Calculated properties

Formula, Space group, System, Functional, Remark, E_surf [J/m^2]
Ga2AlPAs2, I-4m2, "(100) surface, 4.0 Å film", PET-OMat-S (machine-learned potential), -, 0.53
RhPb2 intermetallic, I4/mcm, "(101) face, 4.4 Å thick film", PET-OMat-S (machine-learned potential), -, 0.56
ordered InAs0.5Sb0.5 (11-20), P3m1, 4.4 Å thick film, CHGNet 0.3.0 (machine-learned potential), -, 0.15
RhCuAl4 intermetallic, I422, "(100) face, 12.1 Å thick film", DFT (LDA), doubtful: it includes the strain energy of another functional's geometry, 1.72
NiFe intermetallic, C2/m, "(100) face, 12.2 Å thick film", DFT-r2SCAN, doubtful: it includes the strain energy of another functional's geometry, 2.07
cobalt zirconium silicide Co2ZrSi2, I4/mmm, "(100) face, 3.7 Å thick film", rev-vdW-DF2, doubtful: it includes the strain energy of another functional's geometry, 2.63
ordered In0.5Al0.5Sb (11-20), P3m1, 6.7 Å thick film, WC, doubtful: it includes the strain energy of another functional's geometry, 0.48
MnAl, P4/mmm, "(110) surface, 7.7 Å film", DFT-PBEsol, -, 2.19
zinc-blende CdSe, F-43m, "(110) surface, 6.5 Å film", DFT-PBEsol, -, 0.37
Hf6C5, C2/m, "(110) surface, 14.1 Å film", PET-MAD-S 1.6 (machine-learned potential), -, 2.84
Ge1 Ni1 Pd1 Si1 (100), Pmn2_1, 3.4 Å thick film, DFT-PBEsol, -, 1.48
hcp La, P63/mmc, "(0001) surface, 12.1 Å film", r2SCAN+D3(BJ), doubtful: it includes the strain energy of another functional's geometry, 0.88
C2 Hf3 N1 (100), C2/m, 13.7 Å thick film, r2SCAN+rVV10, doubtful: it includes the strain energy of another functional's geometry, 1.99
Pd1 S1 Se1 (001), P2_1/c, 11.4 Å thick film, RPBE, doubtful: it includes the strain energy of another functional's geometry, 0.42
silver copper gallium oxide AgCuGa2O4, P-6m2, "(11-20) face, 7.5 Å thick film", DFT-PBEsol, -, 1.07
lanthanum silver oxide LaAgO2, R-3m, "(11-20) face, 7.6 Å thick film", PBE+D3(BJ), doubtful: it includes the strain energy of another functional's geometry, 0.89